NaCaLaBr6 (P312, #149) | PET-MAD-S 1.6 (machine-learned potential) | lowest optical phonon frequency at Γ (imaginary shown as negative): 40.43 cm-1